First-principles data

Compound & Space group & Case & Method & Result \\
\hline
pentaniobium trisilicide & No. 69 & - & HISS & density of states within about 0.4 eV of the Fermi energy 0.298 states/eV per atom \\
Ge3Te4 & C2/m & (110) surface, 11.4 Å film & HSE06 & calculated E$_{g}$ 0.00 eV \\
Ca2CdO3 & Immm & (001) surface, 10.0 Å film & HISS & calculated E$_{g}$ 3.19 eV \\
MgHg$_{2}$Se$_{3}$(0 1 0) surface & No. 44 & film 12.9 angstroms in thickness & GW (G0W0 from r²SCAN) & calculated smallest direct gap 2.005 eV \\